Task: estimate the r²SCAN with semicore states result for an In atom (bonded to 5 O at 2.09 to 2.19 Å) in a-InGaZnO4 cooled at a rate of 3 × 10¹² K/s (quenched structure 8, no defects) (remark: such values missed their lab check, which had only other elements; a learned potential made the glass; the sign means little, as η is near 1).
Answer: ¹¹⁵In C_Q 174 MHz